Computed values

Calculations on BaLi2SnSe4 (space group I-4) with GGA-PBE yield a mass per unit volume of 4.085 g cm⁻³ and an average nearest-neighbor distance ⟨dNN⟩ of 2.640 Å.
Calculations on a sheet of Nb2SeTe3 with GGA-PBEsol yield a workfunction of 5.1 eV.
Calculations on InGa2P2Sb (space group I-4m2) with PET-OMat-S (machine-learned potential) yield a ΔHf of -0.2 eV/atom.
Calculations on Pb2SSe (space group R-3m) with PET-OMat-S (machine-learned potential) yield an average volume per atom of 29 Å^3/atom.